When the Ag(001)/PbTiO₃(001)/SrRuO₃(001) capacitor, listed top to bottom, with SrO-ended SrRuO₃ and tetragonal P4mm PbTiO₃, in short circuit (17 cation planes, TiO₂-terminated, cubic perovskite SrRuO₃ and fcc Ag electrodes strained to the film, abrupt single-domain model, P down, planes numbered from the top interface) is calculated with r²SCAN+rVV10 (remark: not checked against measurements; the top electrode is strained by up to 5.0%), the average cation Bader charge in cation layer 13 is 2.31 e, the average cation Bader charge in cation layer 14 is 1.43 e, the average cation Bader charge in cation layer 15 is 2.30 e, the average cation Bader charge in cation layer 16 is 1.43 e and the average cation Bader charge in cation layer 17 is 2.27 e.